Calculated properties

At the r²SCAN + SOC level, Mn₅Ge in Cmmm shows a net spin magnetization of 0.34 T.

At the r²SCAN+rVV10 level, VHSeS in R3m shows a mean Bader charge on vanadium atoms of 1.49 e, a mean Bader charge on hydrogen atoms of -0.36 e, a mean Bader charge on selenium atoms of -0.46 e and a mean Bader charge on sulfur atoms of -0.67 e.

At the r²SCAN shifted to the HSE06 gap level, Sr₄N₂IF in R-3m shows a refractive index at 589 nm (E ⊥ c) of 2.29 and a refractive index n in the crystallographic c direction at λ = 589 nm of 2.33.

At the r2SCAN level, ScCo₂Ga in P4/mmm shows a reflectivity at 450 nm of 49 %, a reflectivity at 550 nm of 57 %, a reflectivity at 633 nm of 56 % and a reflectivity at 650 nm of 56 %.